Simulation summary

When Au on Si's site next to interstitial F in diamond cubic Si [Fd-3m] (charge +1, spin 1/2, about Cs symmetry, nucleus: Au with 6 Si at 2.44 to 2.91 Å and 1 F at 2.57 Å, part of the defect, 2.46 Å from the atom with the most spin) is calculated with hybrid DFT (HSE06), the Voronoi spin population of the atom is 0.118 electrons, the N_s↑ − N_s↓ in the atom's PAW sphere is -0.008 electrons, the p-orbital spin population in the atom's PAW sphere is 0.064 electrons and the d-orbital spin population in the atom's PAW sphere is 0.026 electrons. We ran scalar-relativistic PBE0 on an isolated Na⁰–Pd⁰ atom pair (lowest electronic state found, unrestricted calculation) (remark: unlike r2SCAN's) and found that its number of unpaired electrons (n_α − n_β) at r = 0.6 Å is 3. We ran rev-vdW-DF2//r2SCAN+rVV10 on the reaction O-H* + MoCl5 → O-MoCl4* + HCl at a full inhibitor layer of acetylacetone (enol) (bound by Hacac + OH* → C5H7O2* + H2O; 3.0 per nm²), less one molecule per cell, on hydroxylated monoclinic ZrO2(-111), with 4.5 bridging OH per nm² (1.33 nm² cell) (remark: not checked against measurements; the reference layer relaxed to a lower form) and found that its final-state energy with products adsorbed, relative to reactants at infinite separation is -1.05 eV and its overall energy change of reaction from isolated reactants to isolated products is -1.16 eV. We ran hybrid DFT (HSE06) on an O vacancy with added N near the interface of amorphous HfO2 on amorphous In3GaZn2O8 (6.4 Å into the amorphous In3GaZn2O8 from interface 1) (remark: one site in one model) and found that its net spin polarization N↑ − N↓ in charge state -1 is 0.00 Bohr magnetons, its nearest-neighbour distance of the N atom (N–Ga), q = -1 is 1.834 Å and its net atomic charge on the N atom from IAO population analysis, charge state -1 is -1.11 e. We ran r2SCAN+rVV10 on a free-standing (001) film of 10 cation layers cut from rutile (P42/mnm) TiO2 (2×2 cell, with 2 H2O taken up on each face per 84 Å² cell) (remark: this method missed its lab check) and found that its E_surf (mean of both faces, relative to the crystal and free H2O at 0 K) is 1.13 J/m^2 and its ΔE_ads per H2O vs. the bare slab (exothermic if negative) is -1.426 eV. We ran DD-PBE0 on r2SCAN+rVV10 geometries on Ruddlesden-Popper Sr3Ti2O7 with 2 Al for Ti and 1 O vacancy in 2 formula units (lowest arrangement found, stress-free, space group Cmmm) (remark: not checked against measurements) and found that its calculated bandgap energy is 4.71 eV. When a freestanding (001)-oriented Hf0.5Zr0.5O2 thin film 6 cation layers thick, cut from the ferroelectric orthorhombic Pca2_1 phase (P along c, Hf and Zr ordered on alternate planes, adsorption of 1 × (F⁻ on the positive side, H⁺ on the negative side) per 26 Å²) is calculated with one-shot HSE06 on r2SCAN+rVV10 orbitals and geometries (remark: not checked against measurements; sensitive to the arrangement of H; the k-mesh can miss a band edge), the bulk-based EA of the positively polarized surface is 1.66 eV and the depth of the bulk conduction band minimum below the vacuum level of the negative polar face is 1.67 eV. We ran RPBE on an adsorbed Mo monomer on Cu(100) with a quarter monolayer of Mo alloyed into the top layer (remark: the same calculation in r2SCAN+rVV10 missed its lab check on metal adatoms; the added element's arrangement is assumed) and found that its E_ads (vs. isolated atom, negative = bound) is -4.278 eV.